First-principles data

Within vdW-DF, a (100) slab of Ru6Pt (C2/m) (13.3 Å thick) (remark: doubtful: it includes the strain energy of another functional's geometry) is found to have a surface formation energy of 2.46 J/m^2.
Within HSE06 hybrid DFT, VMoSi2Ge2 (Aem2) is found to have an atomic volume of 13.7 Å^3/atom.
Within DFT (PBEsol), a neutral Cu interstitial in MoSi2O6 (C2/c) (36-atom simulation cell) (remark: doubtful) is found to have a cell spin magnetic moment of 0.931 μ_B.
Ti5Sb (Cmmm) was studied in HSE06 hybrid DFT (remark: doubtful: it includes the strain energy of another functional's geometry), where its heat of formation equals -0.27 eV/atom.
Zn substituting for Cd in wurtzite CdSe (P63mc) (12.5% Zn) was studied in HSE06 hybrid DFT, where its lattice constant a equals 4.306 Å, its lattice constant c equals 7.030 Å, its mean distance between the dopant and its 4 nearest neighbours equals 2.509 Å and its change in average atomic volume equals -2.716 %.
A neutral Kr interstitial in Fr2LiInCl6 (Fm-3m) (40-atom simulation cell) was studied in DFT (PBEsol), where its theoretical max. energy gap near EF equals 2.386 eV and its theoretical energy separation between the highest filled and lowest empty states equals 2.386 eV.
The neutral Mg vacancy in MgY4Ga3 (P4/mmm) (32-atom simulation cell) was studied in HSE06 hybrid DFT, where its density of states N(E) averaged over approximately EF ± 0.4 eV equals 0.459 states/eV per atom.
SrNiCuSi (P-6m2) was studied in DFT-LDA, where its density of states N(E) averaged over approximately EF ± 0.4 eV equals 0.500 states/eV per atom.
A (001) slab of Nb3CN2 (Immm) (18.8 Å thick) was studied in r2SCAN meta-GGA, where its surface formation energy equals 2.00 J/m^2.
Within DFT (PBEsol), AuSnSb (Pbca) is found to have an atomic volume of 24.7 Å^3/atom.
Ni substituting for Pt (6-fold site) in Pt3Se4 (I41/amd) (1 in 12) was studied in DFT-LDA (remark: doubtful: it includes the strain energy of another functional's geometry), where its substitutional energy equals 0.00 eV.
CrMnCoSi (F-43m) was studied in MACE-MPA-0 (machine-learned potential) (remark: without LO-TO splitting), where its highest-frequency Γ mode without LO–TO splitting equals 327 cm^-1.
Within r2SCAN meta-GGA, Lu incorporated on the W sublattice in hexagonal WC (P-6m2) (1 of 18 replaced) (remark: doubtful: the average over energy may be far from the value at the Fermi level itself, and can even change the other way) is found to have a density of states N(E) averaged over approximately EF ± 0.4 eV of 0.301 states/eV per atom.
Ru4Ag2Cu5Ni (Cm) was studied in HSE06 hybrid DFT, where its density of states N(E) averaged over approximately EF ± 0.4 eV equals 0.659 states/eV per atom.
A neutral S-on-Sn antisite defect in VSnS3Te (P3m1) (24-atom simulation cell) was studied in r2SCAN+D3(BJ), where its density of states N(E) averaged over approximately EF ± 0.4 eV equals 0.339 states/eV per atom, its spin polarisation near the Fermi level equals 72.57 %, its cell spin magnetic moment equals 4.701 μ_B and its maximum site-projected spin moment equals 1.434 μ_B.
A (100) slab of Y5AuSe4 (I4/m) (4.5 Å thick) was studied in r2SCAN meta-GGA, where its average nearest-neighbour interatomic distance equals 2.801 Å, its distance between the top and bottom atomic planes of the slab equals 4.097 Å and its shortest nearest-neighbor distance equals 2.739 Å.